Calculated properties

NiAgCu2In2 (P3m1)
functional: r2SCAN
calculated electronic band gap: 0.00 eV

SrTeO4 (P2/c, no. 13)
functional: PBEsol
electron band mass: 0.50 m_0